Task: estimate the BLYP result for Cu2ZnSnSe4 (I-42m).
Answer: ΔH_f -0.42 eV atom⁻¹
In experiments on Cu2ZnSnSe4 (I-4), the formation enthalpy is -0.50773 eV/atom (298 K, calorimetry from elements).